DFT results

- Zn at the Σ5 (310)[001] symmetric tilt grain boundary in fcc Ir, one solute atom per 0.94 nm²: RPBE (remark: only its sign in r2SCAN was checked against measurements) Rice-Wang change in work of separation per solute atom, solute left in its as-cleaved position (negative if embrittling) -0.40 eV